{"compound": "LiBaNbO4", "space_group": "P4/nmm, tetragonal", "method": "r2SCAN", "density [g cm⁻³]": 5.34, "E_compound − E_competing phases [meV/atom]": 99, "E_coh per atom [eV/atom]": 5.96}
{"compound": "TlRh2SbO6", "space_group": "R-3, rhombohedral", "method": "r²SCAN+rVV10", "density [g cm⁻³]": 6.53, "E_coh per atom [eV/atom]": 4.54}
{"compound": "MgInBr3", "space_group": "C2/m, monoclinic", "system": "non-spin-polarized", "method": "r²SCAN+U+rVV10", "density [g cm⁻³]": 4.28}
{"compound": "NaCrF6", "space_group": "R-3, rhombohedral", "method": "r²SCAN+U", "density [g cm⁻³]": 2.88, "E_compound − E_competing phases [meV/atom]": -34}
{"compound": "La2Pt2Pb", "space_group": "P4/mbm", "method": "PBE", "density [g cm⁻³]": 11.34, "E_compound − E_competing phases [meV/atom]": -42, "E_coh per atom [eV/atom]": 5.53, "D(EF) [per eV per atom]": 0.52}
{"compound": "Rb2LiYF6", "space_group": "Fm-3m, cubic", "method": "r2SCAN", "density [g cm⁻³]": 4.08, "E_coh per atom [eV/atom]": 4.85}
{"compound": "LuCoTeO6", "space_group": "P312, trigonal", "method": "r2SCAN", "density [g cm⁻³]": 7.35, "E_compound − E_competing phases [meV/atom]": -40, "E_coh per atom [eV/atom]": 5.16}
{"compound": "KMgP", "space_group": "P4/nmm", "method": "r²SCAN+rVV10", "density [g cm⁻³]": 2.13, "E_compound − E_competing phases [meV/atom]": -172, "E_coh per atom [eV/atom]": 2.91}
{"compound": "Be2SiC2", "space_group": "P-4m2", "method": "r2SCAN", "density [g cm⁻³]": 2.85, "E_compound − E_competing phases [meV/atom]": 104, "E_coh per atom [eV/atom]": 5.69}
{"compound": "CsFe2O4", "space_group": "P-1", "method": "r²SCAN+U", "density [g cm⁻³]": 4.73, "E_compound − E_competing phases [meV/atom]": 59}
{"compound": "Si2O3Br2", "space_group": "Ccc2, orthorhombic", "method": "r²SCAN+rVV10", "density [g cm⁻³]": 2.68, "E_compound − E_competing phases [meV/atom]": 43, "E_coh per atom [eV/atom]": 5.26}
{"compound": "TiMo2Sn", "space_group": "Ama2", "system": "no spin", "method": "r2SCAN", "density [g cm⁻³]": 8.91, "E_coh per atom [eV/atom]": 4.98, "D(EF) [per eV per atom]": 0.40}